compound, space group, system, functional, result
Cd7Se3Te4, P1, "Sb atom occupying a Te lattice site (Sb_Te) (site 2 of 4), 1/8 substitution", DFT (r2SCAN), length of lattice vector a 4.452 Å; lattice constant b 7.798 Å; c-axis lattice parameter 13.65 Å; mean dopant-site bond length (CN = 4) 2.772 Å; ΔV/V (per-atom volumes) -0.268 %
Sr3FeSn2O9, P-3m1, -, DFT-PBEsol, magnetic moment 0.26 μ_B/atom
BeCdHgTe3, Cm, "(010) surface, 8.7 Å film", DFT (r2SCAN), valence band maximum below the vacuum level 5.41 eV
Nb2CoIr5, I4/mmm, -, DFT-PBEsol, atomic volume 14.2 A^3/atom